DFT results

Calculations on the reaction CCTBA → Co2(CO)5(C6H10)* + CO (CCTBA = dicobalt hexacarbonyl tert-butylacetylene) on methylated amorphous SiO2 (a model of SiOCH), with 2.8 Si-CH3 and 1.4 OH per nm² (1.45 nm² cell) with HSE06-D3(BJ)//r2SCAN+rVV10 (remark: r2SCAN+rVV10 missed its lab check on barriers; from a constrained structure, not a true saddle; one patch of a glass that a learned potential made; the slab may have a lower form) yield an activation barrier from the adsorbed state of 1.35 eV and an apparent barrier (transition state vs. separated reactants) of 0.50 eV.
Calculations on the reaction Ru(EtCp)2 → Ru(EtCp)* + EtCp* (Ru(EtCp)2 = bis(ethylcyclopentadienyl)ruthenium) on amorphous Al2O3 with 7.2 F per nm² (1.11 nm² cell) with r2SCAN+rVV10 (remark: this method missed its lab check on barriers; an unconfirmed saddle; crowded by its periodic images; one patch of a glass that a learned potential made; the saddle may be that of another motion; the slab has a lower form) yield an activation barrier from the adsorbed state of 3.51 eV and an apparent barrier (transition state vs. separated reactants) of 2.24 eV.
With r2SCAN+rVV10, we obtain for the reaction Ru(PhEt)(Et-chd) → Ru(Et-chd)* + PhEt* (Ru(PhEt)(Et-chd) = (1-ethyl-1,4-cyclohexadiene)(ethylbenzene)ruthenium) on bare Co(0001) (1.47 nm² cell) (remark: this method missed its lab check on barriers; from a constrained structure, not a true saddle; the adsorbed molecule has a nearly broken bond) an activation barrier from the adsorbed state of 0.14 eV.
Calculations on the reaction O-H* + Ru(EtCp)(dmpd) → O-Ru(dmpd)* + EtCpH (Ru(EtCp)(dmpd) = (2,4-dimethylpentadienyl)(ethylcyclopentadienyl)ruthenium) on hydroxylated ZrO2(-111) in the monoclinic phase, with 4.5 bridging OH/nm² (surface cell area 1.33 nm²) with r2SCAN+rVV10 (remark: this method missed its lab check on barriers; crowded by its periodic images) yield an activation barrier from the adsorbed state of 1.73 eV and an apparent barrier (transition state vs. separated reactants) of 0.68 eV.
With r2SCAN+rVV10, we obtain for the reaction Mo(PhEt)2 → C16H19Mo* + H* (by C-H scission, on the surface's metal atoms; Mo(PhEt)2 = bis(ethylbenzene)molybdenum) on pristine cubic TaN(100), distorted (surface cell area 1.54 nm²) (remark: this method missed its lab check on barriers; a higher saddle may lie on the way; a structure isn't fully relaxed; the adsorbed molecule has a nearly broken bond; the ideal slab's distortion is peculiar to this cell) an activation barrier from the adsorbed state of 0.68 eV.
Calculations on the reaction Mo(CO)6 → Mo(CO)5* + CO* on clean TiN (100) facet (surface cell area 1.16 nm²) with rev-vdW-DF2//r2SCAN+rVV10 (remark: r2SCAN+rVV10 missed its lab check on barriers; a higher saddle may lie on the way; an unconfirmed saddle) yield an activation barrier from the adsorbed state of 0.53 eV and an apparent barrier (transition state vs. separated reactants) of -0.57 eV.
Calculations on the reaction O-H* + Ru(cymene)(chd) → O-Ru(chd)(cymene·H)* (Ru(cymene)(chd) = (1,3-cyclohexadiene)(p-cymene)ruthenium) on amorphous Ta2O5 with 4.7 OH per nm² (1.27 nm² cell) with rev-vdW-DF2//r2SCAN+rVV10 (remark: r2SCAN+rVV10 missed its lab check on barriers; a lower path may exist; one patch of a glass that a learned potential made; the slab has a lower form) yield an activation barrier from the adsorbed state of 1.48 eV and an apparent barrier (transition state vs. separated reactants) of 0.28 eV.
With ωB97M-V//r2SCAN+rVV10, we obtain for the reaction Cl* + Si3H8 → SiH3* + SiH2(SiH3)Cl on 2×1 reconstruction of the Si0.5Ge0.5 (100) surface terminated with one chlorine per dimerized atom (surface cell area 1.22 nm²) (remark: r2SCAN+rVV10 missed its lab check on barriers; a lower path may exist; one random arrangement of the alloy) an activation barrier from the adsorbed state of 2.00 eV and an apparent barrier (transition state vs. separated reactants) of 1.61 eV.
Calculations on the reaction Si-H* + MoOCl4 → Si-MoOCl3* + HCl on NH2- and H-passivated Si(100)-(2×1) with one of each on every dimer and the NH2 groups lined up on a single side of the row (surface cell area 1.18 nm²) with rev-vdW-DF2//r2SCAN+rVV10 (remark: r2SCAN+rVV10 missed its lab check on barriers; an electron probably moves on adsorption) yield an activation barrier from the adsorbed state of 1.03 eV.
With optB88-vdW//r2SCAN+rVV10, we obtain for the reaction O-H* + Hf(MeCp)2Me(OMe) → O-Hf(MeCp)2Me* + MeOH (Hf(MeCp)2Me(OMe) = methoxo(methyl)bis(methylcyclopentadienyl)hafnium) on amorphous InGaZnO4 surface with an OH density of 6.9 nm⁻² (surface cell area 1.16 nm²) (remark: r2SCAN+rVV10 missed its lab check on barriers; one patch of a glass that a learned potential made; the slab has a lower form) an activation barrier from the adsorbed state of 0.53 eV and an apparent barrier (transition state vs. separated reactants) of -1.21 eV.
Calculations on the reaction C4H11O3Si* + H2 → Si(nBu)(OH)3 + H* at a full inhibitor layer of butyltrihydroxysilane (bound by Si(nBu)(OH)3 + NH2* → SiC4H11O3* + NH3; 3.4 per nm²) on amorphous Si3N4 with 4.3 NH2 and 4.3 NH per nm² (1.16 nm² cell) with optB88-vdW//r2SCAN+rVV10 (remark: r2SCAN+rVV10 missed its lab check on layers' densities and losses; its edge-sharing tetrahedra may be unusually reactive; one patch of a glass that a learned potential made; the slab has a lower form) yield an activation barrier from the adsorbed state of 2.92 eV, an apparent barrier (transition state vs. separated reactants) of 2.85 eV, a reaction energy to the adsorbed products, relative to the separated reactants of 1.26 eV, a reaction energy from the separated reactants to the separated products of 2.67 eV and a desorption energy of the gaseous by-product of 1.41 eV.
With HSE06-D3(BJ)//r2SCAN+rVV10, we obtain for the reaction MoOF3* + H2 → MoHF3(OH)* on NH2/NH3-terminated AlN(0001) (75%/25% of top-layer Al sites) after N-H* + MoOF4 → N-MoOF3* + HF (surface cell area 1.00 nm²) (remark: not checked against measurements; the adsorbed and transition states count from slightly different forms of the surface; the polar slab has an unscreened field; the precursor's own reaction is doubtful; the reference surface relaxed to a lower form) an activation barrier from the adsorbed state of 1.92 eV.